{"compound": "Ag2Sc2S3Se", "space_group": "C2", "method": "PBEsol", "E_f [eV per atom]": -1.07}
{"compound": "ordered W0.5Mo0.5Ni", "space_group": "Pm", "method": "rSCAN", "remark": "doubtful: it includes the strain energy of another functional's geometry", "E_f [eV per atom]": 0.02}
{"compound": "Cu2Au3Sn", "space_group": "C2/m", "method": "HSE06", "remark": "doubtful: it relaxed to a cell whose proportions differ from the given one's by over 8%", "E_f [eV per atom]": -0.06}
{"compound": "Rh2CoAl3", "space_group": "P4/mmm", "method": "r2SCAN+rVV10", "E_f [eV per atom]": -0.95}
{"compound": "Pb2Zn3S3Te2", "space_group": "R3m", "method": "PET-MAD-S 1.6 (machine-learned potential)", "E_f [eV per atom]": -0.57}
{"compound": "Ca2CdAsSb", "space_group": "Cmc21", "method": "SevenNet-0 (machine-learned potential)", "E_f [eV per atom]": -0.88}
{"compound": "Cs3KGaI5", "space_group": "P1", "method": "PBEsol", "E_f [eV per atom]": -1.41}
{"compound": "Zr4CoPd", "space_group": "P4/mmm", "method": "MACE-MPA-0 (machine-learned potential)", "E_f [eV per atom]": -0.34}